Calculated properties

According to harmonic transition-state theory on r2SCAN+rVV10//rev-vdW-DF2, the reaction Ni(CH2CHCH2)(Cp)* + H* → Ni(Cp)* + CH3CHCH2* on Al/Ni-terminated NiAl(110) precovered with 10.7 H per nm² (0.94 nm² cell) (remark: the same calculation in rev-vdW-DF2 missed its lab check on clean surfaces' barriers; the path may rise further; only an estimate, as no saddle converged; may be too fast, as any rise to the separated fragments isn't counted) has a 200 °C forward rate constant per site at unit coverages, log10(k/s⁻¹) of 8.7, a 300 °C forward rate constant per site at unit coverages, log10(k/s⁻¹) of 9.3 and a 400 °C forward rate constant per site at unit coverages, log10(k/s⁻¹) of 9.7. According to harmonic transition-state theory on RPBE//rev-vdW-DF2, the dissociation of adsorbed HCOOH into adsorbed HCOO and H on Mo(110) with 2.3 preadsorbed Cp ligands per nm² (cell cross-section 1.75 nm^2) has a lg(k_fwd/s⁻¹) at 200 °C of 8.8, a lg(k_fwd/s⁻¹) at 300 °C of 9.6 and a lg(k_fwd/s⁻¹) at 400 °C of 10.1. According to harmonic transition-state theory on RPBE//rev-vdW-DF2, loss of one H atom from adsorbed CH3CHCHC to the surface, forming CH2CHCHC* and H*, on Al-terminated Ni2Al3(10-11) has a lg(k_fwd/s⁻¹) at 200 °C of -0.5, a lg(k_fwd/s⁻¹) at 300 °C of 1.6, a lg(k_fwd/s⁻¹) at 400 °C of 3.1 and a lg(k_rev/s⁻¹) at 300 °C, site-normalised, unit coverages of 0.3. At the harmonic transition-state theory on rev-vdW-DF2 level, Ru(acac)2(CO)2* → Ru(acac)(CO)2* + acac* (acac = acetylacetonate) on Ru(0001) with a preadsorbed C2H5 layer of 4.4 per nm² (1.59 nm² cell, acac: acetylacetonate) (remark: this method missed its lab check on clean surfaces' barriers; the layer rearranges into a higher form than its reference, and a lower one may exist; the search may have missed a lower arrangement of the layer; a lower path may have been missed; may be too fast, as any rise to the separated fragments isn't counted) shows a lg(k_fwd/s⁻¹) at 200 °C of -1.7, a lg(k_fwd/s⁻¹) at 300 °C of 1.1 and a lg(k_fwd/s⁻¹) at 400 °C of 3.0.